First-principles data

## Fe5Sn [Cmmm]
r2SCAN meta-GGA results
σ_abs/V for a small spherical nanoparticle in water at λ = 400–700 nm: 19 μm²/μm³
σ_abs/V for a small spherical nanoparticle in water at λ = 700–1350 nm: 5.9 μm²/μm³

## CaMgIn5 [P4/mmm]
r2SCAN meta-GGA results
σ_abs/V for a small spherical nanoparticle in water at λ = 400–700 nm: 13 μm²/μm³
σ_abs/V for a small spherical nanoparticle in water at λ = 700–1350 nm: 2.0 μm²/μm³

## MnNi2Ir [I-4m2]
r2SCAN meta-GGA results
σ_abs/V for a small spherical nanoparticle in water at λ = 400–700 nm: 9.5 μm²/μm³
σ_abs/V for a small spherical nanoparticle in water at λ = 700–1350 nm: 3.5 μm²/μm³

## HfPd4In3 [I4/mmm]
r2SCAN meta-GGA results
σ_abs/V for a small spherical nanoparticle in water at λ = 400–700 nm: 18 μm²/μm³
σ_abs/V for a small spherical nanoparticle in water at λ = 700–1350 nm: 6.1 μm²/μm³